DFT results

[LAK on r²SCAN geometries] InGaZnO4 (space group R3m) doped with 3.1×10²¹ cm⁻³ Zr on 25% of the In sites, crystal with separate Ga and Zn layers, neutral dopants in a periodic supercell, undoped r2SCAN lattice parameters, without SOC (remark: not checked against measurements): band velocity at the Fermi surface normalized to the undoped band's (corrected for the dopant array's band folding) = 0.86, spectral weight retained by the unfolded band at E_F = 81 %, site-projected band weight on Zr (Fermi surface) = 9.3 %, replaced-atom character of the undoped band at the Fermi surface = 5.9 %
[RPBE] the (314) twin boundary in C11b WSi2 (remark: not checked against measurements): work of separation per unit area = 2.64 J/m2